Computed values

Crystal & Symmetry & System & expt. & Functional & Remark & Calculated energy band gap [eV] \\
\hline
Co₄VHf₃ & P4/mmm & - & - & HSEsol & - & 0.00 \\
MgIn2SnAs4 & Aem2 & - & - & CAM-B3LYP & - & 3.02 \\
Sn₄CuAuPd₄ & Pm & +3.6% uniaxial strain along [010] & - & HSE06 & - & 0.00 \\
alpha-As2Te3 & C2/m & - & band gap 1.0 eV (monoclinic, 0 K) & HSEsol & - & 0.73 \\
WMoV₄Ti₂C₄ & Cm & - & - & r2SCAN & - & 0.00 \\
AlMo₃C₂ & P6₃/mmc & on the lattice of Mo3GaC2 & - & HSE06 & - & 0.00 \\
ordered Sn₀.₄₅Ge₀.₁₅Si₀.₄ & C2 & -1% uniaxial strain along [001] & - & HSE06 & - & 0.44 \\
2H-cuprous aluminate & P6₃/mmc & +2.4% uniaxial strain along [11-20], other dimensions held & - & HSE06 & - & 3.42 \\
MoWBa₂O₆ & Fm3̄m & at 10 GPa & - & r2SCAN & - & 0.00 \\
In₂Bi₂Se₃Te₃ & R3m & - & - & HSE06 & - & 0.82 \\
AlO & Imm2 & -3% biaxial strain in the (010) plane & - & HSE06 & - & 2.96 \\
Sb2Si3S9 & P63/m & -1% biaxial strain in the (0001) plane & - & r2SCAN+D3(BJ) & - & 2.31 \\
FeMo & Pm-3m & - & - & PBEsol+DMFT & - & 0.00 \\
WMn₃O₆ & R3̄ & -1.5% uniaxial strain along [11-20] & - & PBEsol+DMFT & not the ground state & 2.75 \\
YLa₃Zn₂O₈ & Amm2 & - & - & HSE06 & - & 2.04 \\
O1-NiO2 & P-3m1 & - & - & HISS & - & 2.99 \\